formula  symmetry  method  result
C9H3Co2FO6  C2/c  r²SCAN+rVV10  energy above the convex hull 171 meV per atom; atomisation energy per atom 5.70 eV per atom; ρ_calc 2.54 g/cm³
K2BiMoO4(PO4)  Ibca  r2SCAN  m*h,a 0.86 m_0; m*h,b 22 m_0
SrPd4CuIn2 intermetallic  R-3m, #166  r2SCAN  shear modulus 14.0 GPa; E 39.5 GPa; Poisson's ratio 0.41; ρ_calc 8.62 g/cm³; incompressibility K 70.0 GPa; Ranganathan–Ostoja-Starzewski anisotropy index 13
LiTi2O4 (lithium titanium oxide)  P2/m, #10  r²SCAN+U  n(Ti 3d) per atom summed over filled states 2.0; centre of gravity of the occupied Ti 3d states with respect to the Fermi energy -5.31 eV; n(O 2p) per atom summed over filled states 5.0; centre of gravity of the occupied O 2p states with respect to the Fermi energy -5.60 eV
La3Rh6Ge5 (lanthanum rhodium germanide)  Pmmn, #59  r2SCAN  distance between the nearest rhodium and germanium atoms 2.42 Å; distance between the nearest lanthanum and germanium atoms 3.02 Å; distance between the nearest lanthanum and rhodium atoms 3.08 Å
Ca2Al3Ge  Pmm2  r2SCAN  reflectance trough wavelength 460 nm; reflectance at the local minimum of the reflection spectrum 40 %
Ti2VO6 (titanium vanadium oxide)  P42/mnm, #136  r²SCAN+U  conduction-band density-of-states effective mass 9.1 m_0; Nc at room temperature 6.9e+20 cm⁻³; energy offset of the next same-spin conduction band 0.00 eV; valence-band hole effective mass 9.9 m_0; hole density-of-states effective mass 11 m_0; valence band effective density of states Nv at room temperature 9.6e+20 cm⁻³
B2GeRu5Ti2  P4/mbm, #127  r2SCAN  average QTAIM charge of Ti 1.54 e; average QTAIM charge of Ru -0.54 e; average QTAIM charge of Ge 0.17 e; average QTAIM charge of B -0.27 e
LaAuPb intermetallic  P63/mmc, #194  r2SCAN  real part of the dielectric constant at a wavelength of 633 nm -0.08; ε2 at 633 nm 18
CaCu6In6  Immm  r2SCAN  interband contribution to ε2 at 0.5 eV 83; interband contribution to ε2 at 0.75 eV 62; interband contribution to ε2 at 1 eV 49; interband contribution to ε2 at 1.25 eV 33; interband contribution to ε2 at 1.5 eV 31; interband contribution to ε2 at 2 eV 27
C14H22N8O12  P-1  r²SCAN+rVV10 shifted to the HSE06 gap  direct absorption onset at α = 1 μm⁻¹ 4.83 eV; calculated E_onset − Eg 0.63 eV; direct absorption onset at α = 10 μm⁻¹ 5.43 eV; direct contribution to the absorption coefficient at 589 nm 0.00 per μm; ideal solar cell efficiency η (thickness L = 0.5 μm, direct absorption) 0.0 %
Tl2PbCl8 (thallium lead chloride)  C2/m, #12  r²SCAN+rVV10  distance between the nearest thallium and chlorine atoms 2.38 Å; distance between the nearest lead and chlorine atoms 2.86 Å